DFT (r2SCAN) run on InGaZnO₄ (amorphous, quench rate = 270 K/ps), Zn atom (bonded to 4 O at 1.91 to 2.11 Å), defect-free, melt-quenched sample 4 (remark: such values missed their lab check; a learned potential made the glass) finished: ⁶⁷Zn NMR quadrupolar coupling parameter C_Q = -25.5 MHz, EFG asymmetry parameter η = 0.73